Computed values

| crystal | symmetry | case | functional | remark | result |
|---|---|---|---|---|---|
| Ba3(PO4)2 | R-3m | Cl on O's site, site 6c at 0 0 0.33, in the growth that favours it most | r2SCAN with HSE06 band edges | further charges may be stable | E_form (E_F at midgap) 2.56 eV |
| InSiSe3 | P-31m | Se vacancy | r2SCAN+rVV10 with HSE06 band edges | - | (+/2+) double donor level above the valence band 0.37 eV; (+/2+) double donor level below the conduction band 1.27 eV; (0/+) donor level above the valence band 0.69 eV; (0/+) donor level below the conduction band 0.95 eV |
| cubic Si7C | No. 215 | Si vacancy diffusion, path: the easiest | r2SCAN on a learned potential's paths | - | E_m 0.73 eV |
| SrMgF4 | Cmc21 | interstitial H | hybrid DFT (HSE06) | - | (−/+) transition level above the valence band 6.39 eV; (−/+) transition level below the conduction band 2.74 eV |
| γ-Ge3N4 | Fd-3m | N on Ge's site, site 8a at 0.12 0.12 0.12 | r2SCAN with HSE06 band edges | further charges may be stable | (−/+) transition level above the valence band 1.97 eV; (−/+) transition level below the conduction band 1.47 eV |
| half-Heusler MgPtSb (1 0 0) | - | terminated by Pt over MgSb | DFT (r2SCAN) | - | work function Φ 4.6 eV |
| Ti4GeSi3 | P21/m | (100) surface, ending in 2 Ti over GeSi | DFT (r2SCAN) | - | isotropic part of the surface stress tensor (positive for tension) 1.4 N/m |
| hexagonal LaF3 (10-10) | No. 185 | terminated by F over LaF, F and LaF3, from the bulk band edges | DFT (r2SCAN) | - | CBM depth below vacuum 1.1 eV |
| rhombohedral HgGa4Sb4Te | No. 160 | Li substitutional on Hg, at the chemical potential limit most favorable to the defect | r2SCAN+rVV10 with HSE06 band edges | - | defect formation energy ΔH_D,q (q = 0, E_F = E_V) 0.57 eV; defect formation energy ΔH_D,q (q = -1, E_F = E_V) 0.59 eV |
| tetragonal Mg2Cd3Se5 | No. 119 | native Se interstitial, at the chemical potential limit most favorable to the defect | r2SCAN+rVV10 with HSE06 band edges | - | defect formation energy ΔH_D,q (q = +2, E_F = E_V) 1.04 eV; defect formation energy ΔH_D,q (q = +1, E_F = E_V) 1.12 eV; defect formation energy ΔH_D,q (q = 0, E_F = E_V) 1.58 eV; defect formation energy ΔH_D,q (q = -1, E_F = E_V) 4.31 eV; defect formation energy ΔH_D,q (q = -2, E_F = E_V) 6.65 eV |
| zinc-blende AlAs | - | Ge interstitial migration, +2 charge state | DFT (r2SCAN) | - | barrier to long-range migration in three dimensions 1.60 eV |
| monoclinic Na2IrH7 | No. 15 | - | r2SCAN+rVV10 | - | energy cost of exfoliation per unit area (ΔE_exf) 9.5 meV Å⁻²; E_exfoliation 22 meV per atom; rigid-layer exfoliation energy 11.5 meV Å⁻²; exfoliation energy from a more stable stacking 31.7 meV Å⁻² |
| orthorhombic MgSeO3 | No. 62 | vacancy on the Mg sublattice | r2SCAN with HSE06 band edges | - | (2−/−) double acceptor level above the valence band 1.76 eV; (2−/−) double acceptor level below the conduction band 3.85 eV |
| diamond-cubic C | - | In interstitial migration, +1 charge state | DFT (r2SCAN) | In r2SCAN a form with the displaced host atom further from the guest, or the host further rearranged, lies up to 0.6 eV below the lowest compact form; At the highest saddle the closed shell isn't the lowest electronic state; If the spin changes on the way, to 2 unpaired electrons, the barrier in r2SCAN could be as low as 4.68 eV; If the spin changes on the way, to 2 unpaired electrons, the barrier in HSE06 could be as low as 4.81 eV | barrier to long-range migration in three dimensions 4.89 eV |
| monoclinic Rb2Gd4Cu4S9 (0 0 1) | No. 12 | terminated by Cu over S | DFT (r2SCAN) | - | sphere-integrated magnetic moment of the topmost gadolinium atoms 6.95 μB |
| cubic HfW2O8 | No. 198 | Cl substitutional on O, 4a site at x = 0.48, y = 0.48, z = 0.48, growth conditions giving the lowest defect formation energy | r2SCAN with HSE06 band edges | further charges may be stable | defect formation energy ΔH_D,q (q = +1, E_F = E_V) -2.82 eV; defect formation energy ΔH_D,q (q = 0, E_F = E_V) 1.05 eV |
| monoclinic CdGeAsP | No. 9 | Al substitutional on Ge, at the chemical potential limit most favorable to the defect | r2SCAN with HSE06 band edges | - | defect formation energy ΔH_D,q (q = 0, E_F = E_V) 0.83 eV; defect formation energy ΔH_D,q (q = -1, E_F = E_V) 0.84 eV |
| triclinic Sb8Se3S9 | No. 2 | S on the Sb site, Wyckoff position 2i (0.36, 0.17, 0.47), at the chemical potential limit that most favours the defect | r2SCAN+rVV10 with HSE06 band edges | - | defect formation energy ΔH_D,q (q = +1, E_F = E_V) 0.45 eV; defect formation energy ΔH_D,q (q = -1, E_F = E_V) 1.56 eV |
| NdEr3S6 | P21/m | S vacancy, site 2e at 0.48 0.25 0.11 | hybrid DFT (HSE06) | further charges may be stable; 4f levels left out | (+/2+) double donor level above the valence band 1.64 eV; (+/2+) double donor level below the conduction band 0.16 eV; (0/+) donor level above the valence band 1.76 eV; (0/+) donor level below the conduction band 0.04 eV |
| alpha-Ta2C | No. 164 | single silicon impurity atom | DFT (r2SCAN) | it replaces C; with a chemical potential of -2.09 eV for the replaced atom | heat of solution ΔH_sol from the pure element 2.05 eV |
| Ba3SiS5 | Pnma | (011) surface, ending in S over Ba, from the bulk band edges | r2SCAN+rVV10 | - | CBM depth below vacuum 1.1 eV |
| Ag3(NO3)2(N3) | Cmc21 | (010) surface, ending in N over NO4 | DFT (r2SCAN) | - | surface energy γ 0.2 J/m^2 |
| Co1.5Fe0.5MnAl | Fm-3m | random alloy | DFT (r2SCAN) | - | ΔH_mix 16.4 meV per atom; Ω (regular solution model) 0.175 eV per shared site; net spin magnetic moment per atom 1.44 μ_B/atom; density 6.93 g/cm3; (V − V_Vegard)/V_Vegard 0.8 % |
| tetragonal Mg7Zr (1 0 1) | No. 139 | terminated by a half layer of Mg over Mg, Mg, Mg and Zr | DFT (r2SCAN) | - | surface energy γ 1.1 J/m^2 |